First-principles data

PBEsol on HSE06 geometries gives Mg(Ge) in quartz-type GeO2 (charge -1, spin 1/2, about C2 symmetry, nucleus: Ge with 4 O at 1.74 to 1.76 Å, 1.74 Å from the atom with the most spin, mean of 2 alike) a quadrupole coupling eQVzz/h of ⁷³Ge of 20.6 MHz and a net spin on the atom (in its Voronoi cell) of -0.002 electrons.
hybrid DFT (HSE06) gives the (Ge(Al)–S(N)) defect complex in AlN (charge -1, spin 1/2, about Cs symmetry, nucleus: Ge with 2 N at 2.00 Å, 1 S at 2.52 Å and 2 Al at 2.58 Å, part of the defect and with the most spin) a quadrupole coupling eQVzz/h of ⁷³Ge of 67.5 MHz, a field-gradient asymmetry η of 0.30, a net spin on the atom (in its Voronoi cell) of 0.412 electrons, a net s spin on the atom (in its PAW sphere) of 0.029 electrons, a net p spin on the atom (in its PAW sphere) of 0.254 electrons and a net d spin on the atom (in its PAW sphere) of 0.005 electrons.